Within r²SCAN, the strontium lutetium oxide(110) surface (space group Cmcm, orthorhombic) is found to have a surface energy σ of 1.27 J/m².
Within r2SCANh, Ta₆BaO₁₆ (space group Amm2, orthorhombic) is found to have a volume of 13.0 Å3/atom.
MgGa2HfN4 (space group R-3m) was studied in r²SCAN (remark: without LO-TO splitting), where its highest phonon wavenumber at q = 0 (without LO–TO splitting) equals 894 cm-1.
Within HSE06, K₃Sb₇O₉S₃ (space group P6₃, hexagonal) is found to have a calculated min. direct gap of 2.67 eV. As measured, it has an optical gap of 2.29 eV (cetineite, single crystal, 298 K, optical absorption threshold).